DFT results

* Cs₂MnSe₂ [P2/m]: r2SCAN+rVV10 largest atomic moment 4.19 μB, magnetisation 0.00 T, lead of parallel spins over the best other order -131 meV per magnetic atom
* Mg₁₃Mn₁₇O₄₈ [P1̄]: r2SCAN+U largest atomic moment 2.65 μB, lead of parallel spins over the best other order 1 meV per magnetic atom
* KMo2(PO4)3 [P212121]: r2SCAN+U largest atomic moment 1.13 μB, magnetisation 0.19 T, lead of parallel spins over the best other order 1 meV per magnetic atom
* SrY5V6O24 [I-4m2]: r2SCAN+U (remark: the magnetic order is undecided) largest atomic moment 0.07 μB, magnetisation 0.02 T, size of the spin polarisation at Fermi level 83 %, lead of parallel spins over the best other order 1 meV per magnetic atom
* RuW18S35 [P3m1]: vdW-DF3-opt2 (remark: the magnetic order is undecided) largest atomic moment 1.51 μB, magnetisation 0.02 T
* Ca₂MnVO₆ [P2₁/c]: r²SCAN largest atomic moment 2.25 μB, magnetisation 0.22 T, lead of parallel spins over the best other order -24 meV per magnetic atom
* CsRbNi₉In₁₁ [R3m]: r2SCAN+rVV10 (remark: the magnetic order is undecided) largest atomic moment 0.18 μB, magnetisation 0.02 T, size of the spin polarisation at Fermi level 2 %, lead of parallel spins over the best other order 0.0 meV per magnetic atom
* Ca₃BeV₁₂O₃₂ [P1]: HSE06 (remark: the magnetic order is undecided) largest atomic moment 0.77 μB, magnetisation 0.04 T, lead of parallel spins over the best other order -3 meV per magnetic atom